DFT results

Ta3B2 [P4/mbm] (start: r²SCAN) was studied in G0W0@r2SCAN, where its lifetime of electrons at 2 eV by G0W0 equals 16.7 fs, its inelastic mean free path of electrons at 2 eV by G0W0 equals 10.0 nm, its lifetime of holes at 2 eV by G0W0 equals 9.3 fs, its inelastic mean free path of holes at 2 eV by G0W0 equals 2.8 nm and its inelastic mean free path of electrons at 5 eV by G0W0 equals 1.1 nm. Within G0W0@r2SCAN, rhombohedral Al3Ga3Zn5 [R3m, #160] (start: r²SCAN) is found to have a lifetime of electrons at 2 eV by G0W0 of 13.1 fs, an inelastic mean free path of electrons at 2 eV by G0W0 of 16.3 nm, a lifetime of holes at 2 eV by G0W0 of 13.2 fs, an inelastic mean free path of holes at 2 eV by G0W0 of 15.2 nm and an inelastic mean free path of electrons at 5 eV by G0W0 of 4.0 nm. rhombohedral Pt3Se4 [R-3m, #166] (start: r²SCAN) was studied in G0W0@r2SCAN, where its lifetime of electrons at 2 eV by G0W0 equals 6.9 fs, its inelastic mean free path of electrons at 2 eV by G0W0 equals 2.4 nm, its lifetime of holes at 2 eV by G0W0 equals 7.9 fs, its inelastic mean free path of holes at 2 eV by G0W0 equals 2.2 nm and its inelastic mean free path of electrons at 5 eV by G0W0 equals 1.1 nm. Within G0W0@r2SCAN, tetragonal InAu5Si [P4/mmm, #123] is found to have a lifetime of electrons at 2 eV by G0W0 of 13.6 fs, an inelastic mean free path of electrons at 2 eV by G0W0 of 13.3 nm, an inelastic mean free path of electrons at 5 eV by G0W0 of 2.5 nm, a lifetime of holes at 2 eV by G0W0 of 13.6 fs and an inelastic mean free path of holes at 2 eV by G0W0 of 10.7 nm. Within G0W0@r2SCAN, tetragonal Ag3PdH [P4/mmm, #123] is found to have a lifetime of electrons at 2 eV by G0W0 of 11.7 fs, an inelastic mean free path of electrons at 2 eV by G0W0 of 12.8 nm, an inelastic mean free path of electrons at 5 eV by G0W0 of 2.5 nm, a lifetime of holes at 2 eV by G0W0 of 23.6 fs and an inelastic mean free path of holes at 2 eV by G0W0 of 5.0 nm. Within G0W0@r2SCAN, 6R-CaGe2 [R-3m] is found to have a lifetime of electrons at 2 eV by G0W0 of 9.0 fs, an inelastic mean free path of electrons at 2 eV by G0W0 of 3.2 nm, an inelastic mean free path of electrons at 5 eV by G0W0 of 0.8 nm, a lifetime of holes at 2 eV by G0W0 of 12.6 fs and an inelastic mean free path of holes at 2 eV by G0W0 of 5.7 nm. Within G0W0@r2SCAN, triclinic ordered TiGe0.25Si1.75 [P-1, #2] is found to have a lifetime of electrons at 2 eV by G0W0 of 8.3 fs, an inelastic mean free path of electrons at 2 eV by G0W0 of 2.0 nm, an inelastic mean free path of electrons at 5 eV by G0W0 of 0.9 nm, a lifetime of holes at 2 eV by G0W0 of 11.3 fs and an inelastic mean free path of holes at 2 eV by G0W0 of 5.3 nm. cubic SnRh2Ti3O [Fd-3m, #227] (start: r²SCAN) was studied in G0W0@r2SCAN, where its lifetime of electrons at 2 eV by G0W0 equals 4.0 fs, its inelastic mean free path of electrons at 2 eV by G0W0 equals 0.5 nm, its lifetime of holes at 2 eV by G0W0 equals 7.5 fs, its inelastic mean free path of holes at 2 eV by G0W0 equals 1.3 nm and its inelastic mean free path of electrons at 5 eV by G0W0 equals 0.4 nm. rhombohedral SnSb4 [R-3m, #166] was studied in G0W0@r2SCAN, where its lifetime of electrons at 2 eV by G0W0 equals 9.7 fs, its inelastic mean free path of electrons at 2 eV by G0W0 equals 13.5 nm, its inelastic mean free path of electrons at 5 eV by G0W0 equals 2.9 nm, its lifetime of holes at 2 eV by G0W0 equals 8.5 fs and its inelastic mean free path of holes at 2 eV by G0W0 equals 9.2 nm. PtTe2 [P-3m1] was studied in G0W0@r2SCAN, where its lifetime of electrons at 2 eV by G0W0 equals 5.2 fs, its inelastic mean free path of electrons at 2 eV by G0W0 equals 3.7 nm, its inelastic mean free path of electrons at 5 eV by G0W0 equals 2.2 nm, its lifetime of holes at 2 eV by G0W0 equals 10.7 fs and its inelastic mean free path of holes at 2 eV by G0W0 equals 7.5 nm. Within G0W0@r2SCAN, rhombohedral TaHfC2 [R-3m, #166] is found to have a lifetime of electrons at 2 eV by G0W0 of 10.6 fs, an inelastic mean free path of electrons at 2 eV by G0W0 of 8.5 nm, an inelastic mean free path of electrons at 5 eV by G0W0 of 1.9 nm, a lifetime of holes at 2 eV by G0W0 of 17.7 fs and an inelastic mean free path of holes at 2 eV by G0W0 of 13.0 nm. rhombohedral Sn2GeAs2 [R-3m, #166] was studied in G0W0@r2SCAN, where its lifetime of electrons at 2 eV by G0W0 equals 11.6 fs, its inelastic mean free path of electrons at 2 eV by G0W0 equals 17.1 nm, its inelastic mean free path of electrons at 5 eV by G0W0 equals 3.3 nm, its lifetime of holes at 2 eV by G0W0 equals 11.9 fs and its inelastic mean free path of holes at 2 eV by G0W0 equals 10.5 nm. tetragonal WTa2B2 [P4/mbm, #127] (start: r²SCAN) was studied in G0W0@r2SCAN, where its lifetime of electrons at 2 eV by G0W0 equals 16.0 fs, its inelastic mean free path of electrons at 2 eV by G0W0 equals 8.6 nm, its lifetime of holes at 2 eV by G0W0 equals 17.4 fs, its inelastic mean free path of holes at 2 eV by G0W0 equals 5.9 nm and its inelastic mean free path of electrons at 5 eV by G0W0 equals 1.3 nm. Within G0W0@r2SCAN, trigonal Cu5Te4 [P3m1, #156] (start: r²SCAN) is found to have a lifetime of electrons at 2 eV by G0W0 of 11.4 fs, an inelastic mean free path of electrons at 2 eV by G0W0 of 6.1 nm, a lifetime of holes at 2 eV by G0W0 of 4.3 fs, an inelastic mean free path of holes at 2 eV by G0W0 of 0.8 nm and an inelastic mean free path of electrons at 5 eV by G0W0 of 1.6 nm. Within G0W0@r2SCAN, tetragonal ScBiTe [P4/nmm, #129] (start: r²SCAN) is found to have a lifetime of electrons at 2 eV by G0W0 of 2.3 fs, an inelastic mean free path of electrons at 2 eV by G0W0 of 0.6 nm, a lifetime of holes at 2 eV by G0W0 of 7.6 fs, an inelastic mean free path of holes at 2 eV by G0W0 of 3.4 nm and an inelastic mean free path of electrons at 5 eV by G0W0 of 0.8 nm. epsilon-SnCu3 [Pmmn, #59] (start: r²SCAN) was studied in G0W0@r2SCAN, where its lifetime of electrons at 2 eV by G0W0 equals 19.8 fs, its inelastic mean free path of electrons at 2 eV by G0W0 equals 17.4 nm, its lifetime of holes at 2 eV by G0W0 equals 21.2 fs, its inelastic mean free path of holes at 2 eV by G0W0 equals 8.1 nm and its inelastic mean free path of electrons at 5 eV by G0W0 equals 4.2 nm. Within G0W0@r2SCAN, AuCu3-type In3Sc is found to have a lifetime of electrons at 2 eV by G0W0 of 7.0 fs, an inelastic mean free path of electrons at 2 eV by G0W0 of 2.6 nm, an inelastic mean free path of electrons at 5 eV by G0W0 of 1.0 nm, a lifetime of holes at 2 eV by G0W0 of 8.9 fs and an inelastic mean free path of holes at 2 eV by G0W0 of 9.1 nm. Ag4Cd3Zn [P4/mmm] (start: r²SCAN) was studied in G0W0@r2SCAN, where its lifetime of electrons at 2 eV by G0W0 equals 18.7 fs, its inelastic mean free path of electrons at 2 eV by G0W0 equals 24.0 nm, its lifetime of holes at 2 eV by G0W0 equals 13.2 fs, its inelastic mean free path of holes at 2 eV by G0W0 equals 17.0 nm and its inelastic mean free path of electrons at 5 eV by G0W0 equals 4.8 nm. CuSi2 [Fm-3m] was studied in G0W0@r2SCAN, where its lifetime of electrons at 2 eV by G0W0 equals 11.5 fs, its inelastic mean free path of electrons at 2 eV by G0W0 equals 15.6 nm, its inelastic mean free path of electrons at 5 eV by G0W0 equals 3.5 nm, its lifetime of holes at 2 eV by G0W0 equals 13.6 fs and its inelastic mean free path of holes at 2 eV by G0W0 equals 12.6 nm. Within G0W0@r2SCAN, tetragonal TaTiC2 [I41/amd, #141] is found to have a lifetime of electrons at 2 eV by G0W0 of 6.9 fs, an inelastic mean free path of electrons at 2 eV by G0W0 of 2.5 nm, an inelastic mean free path of electrons at 5 eV by G0W0 of 1.0 nm, a lifetime of holes at 2 eV by G0W0 of 15.6 fs and an inelastic mean free path of holes at 2 eV by G0W0 of 11.8 nm. tetragonal CdAu6Y2 [I4/mmm, #139] (start: r²SCAN) was studied in G0W0@r2SCAN, where its lifetime of electrons at 2 eV by G0W0 equals 10.9 fs, its inelastic mean free path of electrons at 2 eV by G0W0 equals 4.9 nm, its lifetime of holes at 2 eV by G0W0 equals 10.5 fs, its inelastic mean free path of holes at 2 eV by G0W0 equals 6.4 nm and its inelastic mean free path of electrons at 5 eV by G0W0 equals 1.0 nm. Within G0W0@r2SCAN, rhombohedral SnAg2Cu2 [R-3m, #166] (start: r²SCAN) is found to have a lifetime of electrons at 2 eV by G0W0 of 22.8 fs, an inelastic mean free path of electrons at 2 eV by G0W0 of 20.9 nm, a lifetime of holes at 2 eV by G0W0 of 23.9 fs, an inelastic mean free path of holes at 2 eV by G0W0 of 10.3 nm and an inelastic mean free path of electrons at 5 eV by G0W0 of 4.2 nm. tetragonal Zn3Ag2Cu [P4/mmm, #123] was studied in G0W0@r2SCAN, where its lifetime of electrons at 2 eV by G0W0 equals 24.5 fs, its inelastic mean free path of electrons at 2 eV by G0W0 equals 24.9 nm, its inelastic mean free path of electrons at 5 eV by G0W0 equals 5.4 nm, its lifetime of holes at 2 eV by G0W0 equals 14.1 fs and its inelastic mean free path of holes at 2 eV by G0W0 equals 11.7 nm. 1T'-TaTe2 was studied in G0W0@r2SCAN, where its lifetime of electrons at 2 eV by G0W0 equals 6.0 fs, its inelastic mean free path of electrons at 2 eV by G0W0 equals 1.6 nm, its inelastic mean free path of electrons at 5 eV by G0W0 equals 1.1 nm, its lifetime of holes at 2 eV by G0W0 equals 5.8 fs and its inelastic mean free path of holes at 2 eV by G0W0 equals 2.0 nm.